Computed values

Q: What does learned potential, on a structure that it relaxed and DFT didn't give for the (10-14) surface plane of TiTaC2 (titanium tantalum carbide) in R-3m, no. 166 (slab: large)?
A: The adsorption energy of H by a learned potential, on a structure that it relaxed and DFT didn't is 0.11 eV.

Task: estimate the learned potential, on a structure that it relaxed and DFT didn't result for the (110) surface of RuTa4Te4 in P4/mcc (slab: large).
Answer: adsorption energy of H by a learned potential, on a structure that it relaxed and DFT didn't 0.54 eV, adsorption energy of CO by a learned potential, on a structure that it relaxed and DFT didn't -0.17 eV and adsorption energy of H less that of CO by a learned potential, on a structure that it relaxed and DFT didn't 0.71 eV

Q: What does learned potential, on a structure that it relaxed and DFT didn't give for the (10-13) surface plane of TiMoN2 (titanium molybdenum nitride) in P6_3/mmc, no. 194?
A: The adsorption energy of H by a learned potential, on a structure that it relaxed and DFT didn't is -0.55 eV, the adsorption energy of OH by a learned potential, on a structure that it relaxed and DFT didn't is -1.82 eV and the adsorption energy of H less that of OH by a learned potential, on a structure that it relaxed and DFT didn't is 1.26 eV.

Q: What does learned potential, on a structure that it relaxed and DFT didn't give for the (010) surface plane of ZrGaGe2 (zirconium gallium germanide) in Cmcm, no. 63 (slab: large)?
A: The adsorption energy of H by a learned potential, on a structure that it relaxed and DFT didn't is -0.28 eV, the adsorption energy of OH by a learned potential, on a structure that it relaxed and DFT didn't is -0.29 eV and the adsorption energy of H less that of OH by a learned potential, on a structure that it relaxed and DFT didn't is 0.01 eV.

Task: estimate the learned potential, on a structure that it relaxed and DFT didn't result for the (0001) surface plane of Ru3Pt intermetallic in P-3m1, no. 164 (slab: large).
Answer: adsorption energy of H by a learned potential, on a structure that it relaxed and DFT didn't -0.23 eV

Task: estimate the learned potential, on a structure that it relaxed and DFT didn't result for the (100) Ta6Ru6AsTe23 surface in Cm, no. 8 (slab: large).
Answer: adsorption energy of H by a learned potential, on a structure that it relaxed and DFT didn't -0.36 eV, adsorption energy of CO by a learned potential, on a structure that it relaxed and DFT didn't -0.12 eV and adsorption energy of H less that of CO by a learned potential, on a structure that it relaxed and DFT didn't -0.24 eV

Task: estimate the learned potential, on a structure that it relaxed and DFT didn't result for the (201) surface of Hf3WC4 in Cmmm (slab: large).
Answer: adsorption energy of H by a learned potential, on a structure that it relaxed and DFT didn't 0.02 eV

Q: What does learned potential, on a structure that it relaxed and DFT didn't give for the (11-20) surface of TiTa2C3 in P-3m1 (slab: large)?
A: The adsorption energy of H by a learned potential, on a structure that it relaxed and DFT didn't is -0.98 eV.

Q: What does learned potential, on a structure that it relaxed and DFT didn't give for the (001) CeB2C2 surface in P4/mbm, no. 127 (slab: large)?
A: The adsorption energy of H by a learned potential, on a structure that it relaxed and DFT didn't is -0.86 eV.

Q: What does learned potential, on a structure that it relaxed and DFT didn't give for the (10-10) surface plane of WTe (tungsten telluride) in P6_3/m, no. 176 (slab: large)?
A: The adsorption energy of H by a learned potential, on a structure that it relaxed and DFT didn't is 0.60 eV.

Task: estimate the learned potential, on a structure that it relaxed and DFT didn't result for the (0001) surface plane of NiPt3 intermetallic in R-3m, no. 166 (slab: large).
Answer: adsorption energy of H by a learned potential, on a structure that it relaxed and DFT didn't -0.19 eV, adsorption energy of O by a learned potential, on a structure that it relaxed and DFT didn't 2.15 eV and adsorption energy of H less that of O by a learned potential, on a structure that it relaxed and DFT didn't -2.34 eV

Task: estimate the learned potential, on a structure that it relaxed and DFT didn't result for the (02-21) Co3IrGe3Sb6Se3 surface in R-3, no. 148.
Answer: adsorption energy of H by a learned potential, on a structure that it relaxed and DFT didn't -0.16 eV

Task: estimate the learned potential, on a structure that it relaxed and DFT didn't result for the (010) surface plane of Ta6Au3N2 (tantalum gold nitride) in C2/m, no. 12 (slab: large).
Answer: adsorption energy of H by a learned potential, on a structure that it relaxed and DFT didn't -1.18 eV

Task: estimate the learned potential, on a structure that it relaxed and DFT didn't result for the (0001) surface plane of Zr3Sn2N2 (zirconium tin nitride) in R-3m, no. 166 (slab: large).
Answer: adsorption energy of H by a learned potential, on a structure that it relaxed and DFT didn't 0.08 eV

Task: estimate the learned potential, on a structure that it relaxed and DFT didn't result for the (110) surface plane of NbMo2O6 (niobium molybdenum oxide) in P4_2/mnm, no. 136 (slab: large).
Answer: adsorption energy of H by a learned potential, on a structure that it relaxed and DFT didn't -0.83 eV, adsorption energy of S by a learned potential, on a structure that it relaxed and DFT didn't -0.96 eV and adsorption energy of H less that of S by a learned potential, on a structure that it relaxed and DFT didn't 0.13 eV